Within optB88-vdW, WReSe2Te2 in P3m1 is found to have a D(E) averaged from about 0.2 eV below to about 0.2 eV above E_F of 0.537 states/eV per atom.
Al3 As4 Ga1 in P2/m was studied in PBE+D3, where its D(E) averaged from about 0.2 eV below to about 0.2 eV above E_F equals 0.309 states/eV per atom.
Ti3NbB4 in Pm (-3.6% biaxial strain in the (010) plane) was studied in GGA-PBE, where its D(E) averaged from about 0.2 eV below to about 0.2 eV above E_F equals 0.460 states/eV per atom, its strain energy per atom equals 49.27 meV atom⁻¹ and its average in-plane stress (tensile positive) equals -21.24 GPa.
Cu2 Ni1 Pb1 S4 in I4̄ was studied in LDA, where its D(E) averaged from about 0.2 eV below to about 0.2 eV above E_F equals 0.672 states/eV per atom.
Co1 Ni1 W4 in R3̄m was studied in GGA-PBEsol, where its D(E) averaged from about 0.2 eV below to about 0.2 eV above E_F equals 1.088 states/eV per atom, its near-E_F spin polarization equals -4.11 % and its highest spin moment of any atom equals 0.645 μ_B.
PtCo2Al6 in Immm (on the lattice of PtCo2Si6) was studied in r²SCAN, where its D(E) averaged from about 0.2 eV below to about 0.2 eV above E_F equals 0.508 states/eV per atom.
Au1 O4 Sc1 Zn1 in R3m was studied in GGA-PBEsol, where its D(E) averaged from about 0.2 eV below to about 0.2 eV above E_F equals 0.262 states/eV per atom.
Mo1 N2 W1 in P3̄m1 was studied in LAK, where its D(E) averaged from about 0.2 eV below to about 0.2 eV above E_F equals 0.429 states/eV per atom and its average band velocity magnitude at E_F equals 7.503 10⁵ m/s.
NbWO5 in Amm2 (-1.2% biaxial strain in the (001) plane) was studied in GGA-PBEsol, where its D(E) averaged from about 0.2 eV below to about 0.2 eV above E_F equals 0.444 states/eV per atom, its strain energy per atom equals 6.763 meV atom⁻¹ and its average in-plane stress (tensile positive) equals -5.972 GPa.
Ba2 O6 Ta1 Ti1 in P4/mmm was studied in LDA, where its D(E) averaged from about 0.2 eV below to about 0.2 eV above E_F equals 0.213 states/eV per atom.
Ni2PBr in R3m (on the lattice of Cu2PBr) was studied in GGA-PBE, where its D(E) averaged from about 0.2 eV below to about 0.2 eV above E_F equals 1.160 states/eV per atom, its average band velocity magnitude at E_F equals 2.324 10⁵ m/s, its near-E_F spin polarization equals -38.20 % and its highest spin moment of any atom equals 0.665 μ_B.
Within GGA-PBE, Ba2FeSnO6 in P4/mmm (-0.75% uniaxial strain along [001]) (remark: doubtful) is found to have a D(E) averaged from about 0.2 eV below to about 0.2 eV above E_F of 0.092 states/eV per atom and a near-E_F spin polarization of 19.55 %.
Ge1 Pb1 Sn2 in P3m1 was studied in rSCAN, where its D(E) averaged from about 0.2 eV below to about 0.2 eV above E_F equals 0.157 states/eV per atom and its average band velocity magnitude at E_F equals 4.211 10⁵ m/s.
Within GGA-PBEsol, La2NiSiO6 in P4/mmm (at 6 GPa) is found to have a D(E) averaged from about 0.2 eV below to about 0.2 eV above E_F of 0.157 states/eV per atom, a near-E_F spin polarization of -60.03 % and a highest spin moment of any atom of 0.412 μ_B.
A 2D sheet of Cr1 Se2 was studied in GGA-PBE, where its D(E) averaged from about 0.2 eV below to about 0.2 eV above E_F equals 0.785 states/eV per atom, its near-E_F spin polarization equals 85.48 %, its in-plane ⟨Y_2D⟩ equals 48.86 N/m and its highest spin moment of any atom equals 2.357 μ_B.
AuSbS2 in P4mm was studied in r2SCAN+D3(BJ), where its D(E) averaged from about 0.2 eV below to about 0.2 eV above E_F equals 0.221 states/eV per atom and its average band velocity magnitude at E_F equals 10.87 10⁵ m/s.
La1 Pt2 Si1 in R3̄m was studied in optB86b-vdW, where its D(E) averaged from about 0.2 eV below to about 0.2 eV above E_F equals 0.448 states/eV per atom and its average band velocity magnitude at E_F equals 6.186 10⁵ m/s.
Pd2 Si2 Th1 in I4/mmm (+0.8% biaxial strain in the (001) plane) was studied in GGA-PBEsol, where its D(E) averaged from about 0.2 eV below to about 0.2 eV above E_F equals 0.446 states/eV per atom, its strain energy per atom equals 1.487 meV atom⁻¹ and its average in-plane stress (tensile positive) equals 1.561 GPa.
Within WC, Cr1 Li2 Se2 in P4̄m2 is found to have a D(E) averaged from about 0.2 eV below to about 0.2 eV above E_F of 0.411 states/eV per atom, a near-E_F spin polarization of 100 % and a highest spin moment of any atom of 3.364 μ_B.
Within LDA, Au1 Cu3 Sn4 in P3̄m1 (+1.2% shear strain between [11-20] and [1-100]) is found to have a D(E) averaged from about 0.2 eV below to about 0.2 eV above E_F of 0.353 states/eV per atom.
Within GGA-PBEsol, C2 Hf1 N3 Nb4 in R3m (+0.8% biaxial strain in the (0001) plane) is found to have a D(E) averaged from about 0.2 eV below to about 0.2 eV above E_F of 0.350 states/eV per atom, a strain energy per atom of 2.123 meV atom⁻¹ and an average in-plane stress (tensile positive) of 3.994 GPa.
C2 Cd1 Mg1 Sc6 in Fm3̄m (+3% biaxial strain in the (001) plane) was studied in optB88-vdW, where its D(E) averaged from about 0.2 eV below to about 0.2 eV above E_F equals 1.160 states/eV per atom.
Within GGA-PBE, O6 S1 Ti1 Y1 in P312 (on the lattice of LaTiSO6) is found to have a D(E) averaged from about 0.2 eV below to about 0.2 eV above E_F of 0.467 states/eV per atom, a near-E_F spin polarization of 5.07 % and a highest spin moment of any atom of 0.120 μ_B.
Within LDA, Ge2 Ni3 Pt2 Si3 in P3m1 is found to have a D(E) averaged from about 0.2 eV below to about 0.2 eV above E_F of 0.458 states/eV per atom.
TaW2MoN4 in P3m1 (+2.4% biaxial strain in the (0001) plane) was studied in r²SCAN, where its D(E) averaged from about 0.2 eV below to about 0.2 eV above E_F equals 0.690 states/eV per atom.
Cu2Sb-type Mn₂Sb was studied in LAK (remark: not the ground state), where its D(E) averaged from about 0.2 eV below to about 0.2 eV above E_F equals 0.619 states/eV per atom, its near-E_F spin polarization equals -44.40 % and its highest spin moment of any atom equals 3.994 μ_B. As measured, Mn2Sb (P4/nmm) has an ordered moment of 3.87 μB (Cu2Sb type, for Mn, M(II) site).
Bi1 K1 Nb2 O6 in P4/mmm was studied in SCAN, where its D(E) averaged from about 0.2 eV below to about 0.2 eV above E_F equals 0.430 states/eV per atom.
Within PBE+SOC, 4H-Ag in P63/mmc is found to have a D(E) averaged from about 0.2 eV below to about 0.2 eV above E_F of 0.274 states/eV per atom.
Within WC, Au1 Li1 Sn1 in P6₃/mmc is found to have a D(E) averaged from about 0.2 eV below to about 0.2 eV above E_F of 0.281 states/eV per atom.
Within PBE+D3, CaHg2Sb2 in I4/mmm (at 4 GPa) is found to have a D(E) averaged from about 0.2 eV below to about 0.2 eV above E_F of 0.499 states/eV per atom.
Pt1 Se2 Te2 V1 in P2/m was studied in PBE+D3(BJ), where its D(E) averaged from about 0.2 eV below to about 0.2 eV above E_F equals 0.458 states/eV per atom, its near-E_F spin polarization equals 49.56 % and its highest spin moment of any atom equals 1.465 μ_B.
Ge2 Si2 Ti3 V1 in Pm was studied in r²SCAN, where its D(E) averaged from about 0.2 eV below to about 0.2 eV above E_F equals 0.490 states/eV per atom.